crystal; case; method; remark; IR intensity per cell summed over both in-plane directions [km/mol]
hydroxylated (101) face of α-cristobalite SiO₂ with 4.9 OH nm⁻² present as single silanols; "band of the umbrella of CH3 bonded to C (mixed with the C-C stretch of CH2 bonded to C and Ru; 4 modes per cell) at the reacting site after the step O-H* + Ru(EtCp)(dmpd) → O-Ru(dmpd)* + EtCpH (dmpd = 2,4-dimethylpentadienyl), 1.6 nm² supercell"; GGA-PBEsol; "not checked against measurements; the product may have lower forms; rough, from few k-points"; 21